Computed values

When neutral Cr on the Sc site in rhombohedral ScIn₂CrS₆ (R3, rhombohedral) (vs. pure elements, 40 atoms/cell) is calculated with PET-OMat-S (machine-learned potential), the defect formation energy is 3.26 eV.
We ran DFT (r2SCAN) on a neutral Ba-site vacancy (site 1 of 2) in trigonal Ba₃YNb₂O₉ (P3̄m1, trigonal) (vs. pure elements, 30 atoms/cell) and found that its defect formation energy is 3.42 eV.